Simulation summary

- MgCd2Te3 (11-20) (#156), 7.0 Å thick film: GGA-PBE VBM depth below vacuum 5.42 eV